Computed values

Calculations on LaMg4Al2 [Cmmm] with r2SCAN yield a reflectance (450 nm) of 68 %, a reflectance (550 nm) of 65 %, a reflectance (633 nm) of 69 % and a reflectance (650 nm) of 70 %.
Calculations on Sr2MnPtO6 [I4/m] with r2SCAN+U yield a reflectance (450 nm) of 19 %, a reflectance (550 nm) of 21 %, a reflectance (633 nm) of 27 % and a reflectance (650 nm) of 28 %.